With HSE06 on r2SCAN geometries, we obtain for a Ga atom (bonded to 4 O; 3.59 Å from the defect) at an O vacancy holding two H (charge 0; as two H on metals; the missing O was bonded to 2 In, 1 Ga and 1 Zn; nearest metals In at 2.0 Å, Ga at 2.3 Å, In at 2.5 Å, Zn at 2.5 Å and Zn at 3.4 Å) in InGaZnO4 in a low-density amorphous state at 4.75 g/cm³ (remark: such values missed their lab check; a learned potential made the glass) a ⁷¹Ga NMR quadrupolar coupling parameter C_Q of 23.8 MHz.